## NaO2Pr (space group I41/amd)
PBEsol, with the gap widened to HSE06's results
remark: 4f levels left out
optical dielectric constant ε_∞ with the gap opened to match HSE06: 3.5
static dielectric constant with the band gap corrected to the HSE06 value: 20.4

## shandite-type Pb2Pd3S2
G₀W₀@r²SCAN results
τ_e at 2 eV (G₀W₀): 10.9 fs
single-shot GW inelastic MFP of excited electrons at 2 eV: 5.3 nm
single-shot GW inelastic MFP of excited electrons at 5 eV: 1.72 nm
hot-hole lifetime at 2 eV (G0W0): 6.8 fs
G0W0 hole inelastic mean free path at 2 eV: 1.1 nm

## Nb2O6SrTi2 (space group P4/mmm)
r²SCANh results
volume per atom: 12.1 Å³ per atom

## LuAM (Al2Lu4O9)
HSE results
calculated minimum direct energy gap: 5.79 eV
calculated E_g (with SOC): 5.76 eV

## monoclinic CLi2O3
optB86b-vdW results
enthalpy of formation: -2.01 eV atom⁻¹
experimental value: formation enthalpy = -1215.5 kJ/mol, or -2.0996 eV/atom (monoclinic, 298 K)

## Fe7Mn6 (space group R-3m), wavelength: 633, thickness: 10
r²SCAN, from the optical spectrum results
conduction-electron plasma energy: 2.00 eV

## Y3MgN (space group Pm-3m)
r²SCAN results
enthalpy of formation: -0.83 eV atom⁻¹

## Ni4InSb (space group Cmcm)
the Boltzmann equation for a metal (on r²SCAN's electron-phonon coupling, with PBEsol's spin-orbit correction) results
electron mean free path λ at 300 K (r2SCAN, with any SOC correction): 8.0 nm
resistivity due to electron-phonon scattering at 300 K: 25.01 μΩ cm
300 K resistivity of 8-nm-wide square nanowires from r2SCAN, corrected for spin-orbit interaction where applicable: 32.3 μΩ cm
r2SCAN Drude scattering time τ of electrons at 300 K, including any SOC correction: 19.5 fs
resistivity anisotropy ρ_max/ρ_min (r2SCAN, with any spin-orbit correction): 1.86
ρ_ph(300 K) along the best-conducting direction (r2SCAN, SOC-corrected where applicable): 21.15 μΩ cm

## Bi8Cs2Se13 (space group P21/m)
r²SCAN+rVV10 results
K_0: 32 GPa

## Li2HgGeO4 (space group I-42m)
r²SCAN+rVV10 results
enthalpy of formation: -1.72 eV atom⁻¹

## AgGaTe3Zn (space group I-42d), (105)-oriented surface
r²SCAN results
remark: perhaps lowered by a distortion
surface energy σ: 0.32 J/m^2

## MgHg2ZnS4 (space group I-4)
r²SCAN+rVV10 results
volume per atom: 23.1 Å³ per atom

## F7V2 (space group Imma)
r²SCAN results
enthalpy of formation: -3.18 eV atom⁻¹

## ThCo2Ga3 (space group P6/mmm), (10-11) surface
r²SCAN results
surface energy σ: 1.57 J/m^2

## CuLi2Sn2 (space group I41/amd)
r²SCAN+rVV10, from the optical spectrum results
conduction-electron plasma energy: 5.17 eV

## TbHTe (space group P-6m2), (11-22) surface
r²SCAN results
remark: 4f levels left out
valence band maximum below the vacuum level: 4.63 eV

## Ca2HgS4Zn (space group I-42m)
r²SCAN results
enthalpy of formation: -1.32 eV atom⁻¹

## Be3Fe (space group Pm-3m), (221)-oriented surface
r²SCAN results
surface energy σ: 2.87 J/m^2

## Ca7Ge3N2 (space group Cmmm), (021) surface
r²SCAN results
surface energy σ: 0.90 J/m^2

## Ag3NaO4 (space group P2/m)
r²SCAN results
magnetic moment per atom: 0.00 μB/atom

## Co7Ni3 (space group Amm2)
r²SCAN, from the optical spectrum results
conduction-electron plasma energy: 6.91 eV

## InGeSe3 (space group R-3)
r²SCAN+rVV10 results
ρ_calc: 5.52 g/cc
energy relative to competing phases: -44 meV atom⁻¹
cohesive energy E_c: 3.48 eV atom⁻¹

## BrO4Pr3 (space group Cmcm)
HSE results
volume per atom: 20.2 Å³ per atom

## CsCu3S3 (space group Cmcm)
r²SCAN results
volume per atom: 23.1 Å³ per atom